PBEsol ΔSCF on r2SCAN+rVV10 geometries gives a C atom (bonded to H, 2 C and Hf; one of 5 alike) of intact adsorbed HfCp(NMe2)3 on clean NiSi(010) slab (Miller indices referred to the Pnma cell with b shortest) (adsorbed at a surface density of 0.44 × 10¹⁴ per cm²) (remark: its lab check passed, but had no case like this; the thin slab distorts; the surface is metastable, as it has a lower form; a charge-transfer final state, so the main line may lie higher) a core-level C 1s binding energy (from the Fermi level, calibrated to one measured line) of 285.29 eV.

r2SCAN with HSE06 band edges + a polaron self-interaction correction predicts that the point defect K_Mg in MgSe4Zn3 (P-43m) (alloy with ordered site occupancies) (remark: the host's gap may be too narrow; this method missed its lab check) has a transition level above valence band (0/-1) of 0.92 eV and a transition level below conduction band (0/-1) of 1.72 eV.

rev-vdW-DF2//r2SCAN+rVV10 predicts that O3 adsorbed on bare InAs(110) (coverage 0.64 per nm², intact) (remark: the same calculation in r2SCAN+rVV10 missed its lab check; at best metastable, as a reacted form is lower in r2SCAN+rVV10; a bond of the surface opens) has an adsorption energy (negative if bound) of -2.13 eV.

PBEsol on HSE06 geometries predicts that the point defect Re_Zn in B4 OZn (charge +2, spin 3/2, about Cs symmetry, nucleus: Zn with 4 O at 1.90 to 2.15 Å, 3.02 Å from the atom with the most spin) (remark: another electronic state than HSE06's; the isotropic part lacks core polarization) has an isotropic ⁶⁷Zn hyperfine coupling a of 10.9 MHz and an axial ⁶⁷Zn hyperfine coupling b (A∥ = a + 2b) of 0.18 MHz.

HSE06 predicts that the C_O–La_Zr pair in m-O2Zr (charge 0, spin 1/2, on the O site with 4 Zr at a mean 2.21 Å, about C1 symmetry, nucleus: Zr with 6 O at 2.03 to 2.22 Å and 1 C at 2.54 Å, 2.54 Å from the atom with the most spin) (remark: the isotropic part lacks core polarization) has an axial ⁹¹Zr hyperfine coupling b (A∥ = a + 2b) of -12.0 MHz.

LAK on r2SCAN geometries predicts that an O atom (bonded to 3 Ga; 2.61 Å from the defect) at interstitial H (charge -1; as H on metal; nearest metals Zn at 1.7 Å, Ga at 1.7 Å, Zn at 2.7 Å, Zn at 3.0 Å and Zn at 3.1 Å) in non-crystalline Ga-Zn oxide of metal composition Ga:Zn = 1:2 (remark: such values missed their lab check; a learned potential made the glass; usually not the lowest form at this charge) has a quadrupole coupling C_Q of ¹⁷O of 4.81 MHz.

r2SCAN+rVV10//rev-vdW-DF2 predicts that SiCl4 adsorbed on Si-terminated Mo3Si(110) precovered with 7.4 Cl per nm² (1.35 nm² cell) (remark: the same calculation in rev-vdW-DF2 missed its lab check on clean surfaces) has an adsorption energy (negative if bound) of -0.37 eV and a change in adsorption energy from the clean surface (positive if weaker) of 0.10 eV.

HSE06 gives Mg migration by the vacancy mechanism in zinc-blende ZnS (F-43m) (path: the lowest for long-range travel, on Zn's site, paired with a vacancy of Zn, charge -2) (remark: a rival form or path lies close; not checked against measurements) a migration volume (positive if pressure raises the barrier) of -3.2 Å³, a slope of the migration barrier with tensile biaxial strain in the (001) plane (minimum over orientations) of -29 meV/%, a slope of the migration barrier with tensile biaxial strain in the (001) plane (maximum over orientations) of 95 meV/%, a slope of the migration barrier with tensile strain under uniaxial stress along [110] (minimum over orientations) of -15 meV/% and a slope of the migration barrier with tensile strain under uniaxial stress along [110] (maximum over orientations) of 67 meV/%.